## LaSb (P4/mmm)
HSE06 results
remark: doubtful
density of states within about 0.2 eV of the Fermi energy: 0.264 states/eV per atom
⟨v_F⟩: 5.722 10⁵ m/s

## BaSr3Zr4O12 (P-42m), -0.5% biaxial strain in the (001) plane
r2SCAN results
remark: doubtful
hole conductivity effective mass (directional harmonic mean): 3.199 m₀

## Ba₂SrRhSe₆ (barium strontium rhodium selenide) (Fm3̄m)
PBEsol results
magnetic moment: 0.11 μ_B/atom

## half-Heusler ErNiSb, ε_biax = +2% in the (110) plane
MACE-MPA-0 (machine-learned potential) results
energy difference ΔE with respect to the unstrained lattice: 9.877 meV atom⁻¹
average in-plane normal stress (+ tensile, − compressive): 3.617 GPa

## Hg₂Pb₃S₂Te₃ (Cm)
PET-OMAD-S (machine-learned potential) results
formation energy from the elements: -0.26 eV atom⁻¹

## Ge₃Ni₂Ru₂Si (Pm)
PBEsol results
volume: 13.6 Å³ per atom

## C₁₀H₁₂As₂O₈S₂ (P1̄)
rVV10 results
remark: doubtful
average electron effective mass: 1.33 m₀

## ordered Hf₀.₂Ti₀.₈S₂ (P3̄m1)
rev-vdW-DF2 results
formation energy from the elements: -1.51 eV atom⁻¹